Calculated properties

| Formula | Symmetry | Case | Functional | Remark | Work function Φ [eV] | experiment |
|---|---|---|---|---|---|---|
| orthorhombic IrNiSi2 | Pmn21 | (100) face, 7.0 Å film | GGA-PBE | - | 4.9 | - |
| trigonal ZrTi2N3 | P-3m1 | (10-10) face, 10.7 Å film | GGA-PBE | - | 4.0 | - |
| rhombohedral ScTaC2 | R-3m | (11-20) face, 4.8 Å film | GGA-PBEsol | - | 3.9 | - |
| monoclinic MoReS4 | Cm | 2D sheet, 3 layers | PW91 | - | 4.5 | - |
| B20-type rhodium germanide | - | (001) face, 7.3 Å film | r²SCAN | - | 4.6 | - |
| α-titanium | P63/mmc | (11-20) face, 7.3 Å film | GGA-PBE | - | 3.2 | Ti (P63/mmc): work function = 4.1 eV (polycrystal, preferred literature value) |
| titanium disilicide | - | slab model of the (001) surface, about 7 Å thick, with V for the outermost Si | GGA-PBEsol | - | 4.4 | - |
| rhombohedral Cu4Al | R-3m | (10-11) face, 6.8 Å film | LDA | - | 4.6 | - |
| L12 MnPt3 | Pm-3m | (111) face, 8.9 Å film | GGA-PBE | - | 5.2 | - |
| cubic TaOs2Al | Fm-3m | (110) face, 8.7 Å film | GGA-PBEsol | - | 4.8 | - |
| SnGeSb4Se8 | - | Si substituting for Sb (site 3 of 4) in a sheet, 12.5% Si | GGA-PBE | doubtful | 5.2 | - |
| monoclinic HfVSe4 | P21/c | (001) face, 8.9 Å film | r²SCAN | - | 5.4 | - |
| rhombohedral GeSb2Se2Te2 | R3m | 2D sheet, 2 layers | LDA | doubtful | 4.8 | - |
| PtNiSi2 | Pmc21 | (010) surface, 5.9 Å film | GGA-PBEsol | - | 4.6 | - |
| trigonal Li5In4 | P-3m1 | (0001) face, 8.8 Å film | LDA | - | 3.1 | - |
| monoclinic RuCo | P2/m | (001) face, 12.7 Å film | GGA-PBE | - | 5.0 | - |
| orthorhombic V3B4 | Immm | (100) face, 7.4 Å film | GGA-PBEsol | - | 4.6 | - |
| HfZrSn2Se8 | - | 2D sheet | r²SCAN | - | 6.2 | - |
| Nb2W5 | C2/m | (001) surface, 5.2 Å film | GGA-PBEsol | - | 4.1 | - |
| monoclinic ZrTi5N6 | C2/m | (010) face, 13.7 Å film | GGA-PBE | - | 3.2 | - |
| trigonal HfSeTe | P3m1 | 2D sheet, 1 layer | r²SCAN | - | 4.7 | - |
| O3-NaRhO2 | R-3m | (11-20) surface, 7.8 Å film | GGA-PBEsol | - | 3.6 | - |
| tetragonal HfZrN2 | P4/mmm | (110) face, 4.6 Å film | GGA-PBE | - | 2.8 | - |
| orthorhombic nickel monosilicide | Pnma | (001) face, 11.2 Å film | r²SCAN | - | 4.5 | NiSi (Pnma): work function = 4.82 eV |
| hexagonal NbMoN2 | P63/mmc | (11-20) face, 4.3 Å film | GGA-PBE | - | 3.8 | - |
| tetragonal Ti2CN | P4/mmm | (110) face, 12.9 Å film | GGA-PBE | - | 3.5 | - |
| orthorhombic ZrTiSi2 | Pmn21 | (100) face, 3.7 Å film | LDA | - | 4.2 | - |
| monoclinic YNbSe4 | P2/m | 2D sheet, 3 layers | LDA | - | 5.9 | - |
| rhombohedral HfTaCN | R3m | (11-20) face, 9.5 Å film | rev-vdW-DF2 | - | 3.8 | - |
| B20 CoSi | P213 | (001) surface, 8.9 Å film | GGA-PBE | - | 4.5 | CoSi (P213): work function = 4.87 eV (polycrystal) |
| orthorhombic Au3Bi | Pmmn | (100) face, 4.6 Å film | PBE+D4 | - | 5.1 | - |
| γ-TiCu | - | (100) face, 4.6 Å film | GGA-PBEsol | - | 3.8 | - |